First-principles data

Within DFT-PBEsol, Pb4Sb2O in No. 139 (remark: doubtful) is found to have an electronic density of states near the Fermi level (within about 0.2 eV) of 0.127 states/eV per atom. Within SCAN+rVV10, Ga2At3 in No. 141 ((110)-plane biaxial strain: -0.75%) (remark: doubtful) is found to have an electronic density of states near the Fermi level (within about 0.2 eV) of 0.126 states/eV per atom.